Simulation summary

diffusion of Mn within the plane of the Σ3 (112)/[1$\bar{1}$0] symmetric tilt GB of FCC Cu | DFT-PBEsol (remark: the same calculation in r2SCAN missed its lab check) | E$_{seg}$ relative to the most stable bulk Cu site (negative = bound): -0.09 eV